MgCaPH in R-3m (ε<sub>biax</sub> = +2% in the (0001) plane) was studied in HSE06, where its calculated E<sub>g</sub> (direct) equals 3.137 eV, its directionally averaged hole effective mass (harmonic mean) equals 0.433 mₑ, its strain energy equals 5.682 meV per atom and its average of the two in-plane principal stresses (tension taken as positive) equals 2.478 GPa.